Simulation summary

Formula & System & Method & Remark & Result \\
\hline
amorphous AlOF & ligand transfer F* + TiCl4 → Cl* + TiFCl3, which hands Cl to a top Al atom (originally bonded to 4 F and 2 O), 1.39 nm² cell & r²SCAN+rVV10 & one site of one small amorphous model; the starting site has a lower form & Bader charge on the reacting Al atom in the transition state 2.61 e; Bader charge on the reacting F atom in the transition state -0.84 e; Bader charge on the reacting Ti atom in the transition state 2.14 e; Bader charge on the reacting Cl atom in the transition state -0.81 e \\
amorphous Al$_2$O$_3$ with 7.2 OH per 100 Å² of surface & reaction C5H15N2OSi* + H* → C5H16N2OSi at a full inhibitor layer of tris(dimethylamino)(methyl)silane (bound by SiMe(NMe2)3 + H* → SiC5H15N2* + C2H7N; 1.8 per nm²), 1.11 nm² cell & r²SCAN+rVV10 & one patch of a glass that a learned potential made; the slab has a lower form & Bader charge on the reacting Al atom in the transition state 2.60 e; Bader charge on the reacting H atom in the transition state 0.63 e \\
amorphous AlF$_3$ & ligand transfer F* + HCl → Cl* + HF, which hands Cl to a top Al atom (originally bonded to 5 F), 1.39 nm² cell & r²SCAN+rVV10 & one site of one small amorphous model & Bader charge on the reacting Al atom in the transition state 2.63 e; Bader charge on the reacting F atom in the transition state -0.79 e; Bader charge on the reacting H atom in the transition state 0.56 e; Bader charge on the reacting Cl atom in the transition state -0.62 e \\
AlN(10$\bar{1}$0) surface without adsorbates & reaction SiH4(g) → SiH3* + H* (dissociative adsorption; SiH3 goes to the Al atom and H to the N atom) at two top atoms that surface each other across a trough (bare Al and bare N), 1.23 nm² cell & r²SCAN+rVV10 & - & Bader charge on the reacting Al atom in the transition state 2.42 e; Bader charge on the reacting N atom in the transition state -2.27 e; Bader charge on the reacting Si atom in the transition state 2.11 e; Bader charge on the reacting H atom in the transition state -0.24 e \\
clean Mo(110) & reaction AlMe2* → AlMe* + Me* (further dissociation; following AlMe3 → AlMe2* + Me*; the grafted Al is bonded to three Mo of the surface), 1.12 nm² cell & r²SCAN+rVV10 & - & Bader charge on the reacting Al atom in the transition state 1.55 e; Bader charge on the reacting C atom in the transition state -0.69 e \\
bare Cu(111) & reaction AlHMe2 → AlHMe* + Me* (AlHMe2 = hydridodimethylaluminium), 0.88 nm² cell & r²SCAN+rVV10 & - & Bader charge on the reacting Al atom in the transition state 2.06 e; Bader charge on the reacting C atom in the transition state -0.38 e \\
amorphous Si3N4 with 4.3 NH2 and 4.3 NH per nm² & reaction N-H* + AlMe3 → N-AlMe2* + CH4 (AlMe3 = trimethylaluminium), 1.16 nm² cell & r²SCAN+rVV10 & one patch of a glass that a learned potential made; the slab has a lower form & Bader charge on the reacting Al atom in the transition state 2.43 e; Bader charge on the reacting C atom in the transition state -0.61 e \\
clean Ru(0001) & reaction AlMe3 → AlMe2* + Me* (AlMe3 = trimethylaluminium) at a full inhibitor layer of bis(dimethylamino)dimethylsilane (bound by SiMe2(NMe2)2 → SiC6H17N2* + ½ H2; 1.9 per nm²), less one molecule per cell,, 1.57 nm² cell & r²SCAN+rVV10 & an unconfirmed saddle & Bader charge on the reacting Al atom in the transition state 2.12 e; Bader charge on the reacting C atom in the transition state -0.42 e \\
(110) surface of NiAl with 1.1 terrace Br per nm² & etch step *NiBr + *Br → NiBr2(g) (the Ni is an adatom, and takes Br from the terrace), 0.92 nm² cell & r²SCAN+rVV10 & - & Bader charge on the reacting Al atom in the transition state 1.76 e; Bader charge on the reacting Br atom in the transition state -0.65 e \\
α-cristobalite SiO2(101) with 4.9 single silanols per nm² & reaction O-AlMeCl* + H2O + H2O → O-AlCl(OH)* + CH4 + H2O (co-reactant's ligand exchange; following O-H* + AlMe2Cl → O-AlMeCl* + CH4; the grafted Al is bonded to one O and one OH of the surface), 1.63 nm² cell & r²SCAN+rVV10 & - & Bader charge on the reacting Al atom in the transition state 2.53 e; Bader charge on the reacting C atom in the transition state -0.73 e \\
clean W(110) & reaction AlCl3 → AlCl2* + Cl* at a full inhibitor layer of aniline (bound by aniline → C6H6N* + ½ H2; 2.0 per nm²), 1.48 nm² cell & r²SCAN+rVV10 & - & Bader charge on the reacting Al atom in the transition state 1.88 e; Bader charge on the reacting Cl atom in the transition state -0.70 e \\